Within PBEsol on r2SCAN geometries, Cl on O's site (1.5 Å into the orthorhombic Hf0.5Zr0.5O2 from the electrode's outer plane that the polarization points towards; nearest its centre are Cl at 0.0 Å, W at 2.4 Å and Zr at 2.5 Å) in a stack of orthorhombic Hf0.5Zr0.5O2 between W(001) electrodes with 6.0 more O per nm² (remark: atoms' shifts narrowly missed their lab check; one small model of the interface; the stack has a lower, rebuilt form; includes a wider rearrangement of the stack) is found to have an initial-state W 4f BE with the defect minus that without it, for one atom 2.4 Å from the defect center of -0.27 eV, an initial-state Zr 3d BE with the defect minus that without it, for one atom 2.5 Å from the defect center of 0.08 eV, an initial-state W 4f BE with the defect minus that without it, for one atom 2.5 Å from the defect center of -0.11 eV, a defect-induced ΔE_B(O 1s) (initial state, one atom 2.7 Å from the defect center, lower of 2 distinct values there) of -0.22 eV, an average initial-state O 1s BE shift due to the defect for the 2 atoms in the higher-valued of 2 groups 2.7 Å from its center of 0.18 eV and an initial-state O 1s BE with the defect minus that without it, for one atom 2.8 Å from the defect center of 0.06 eV.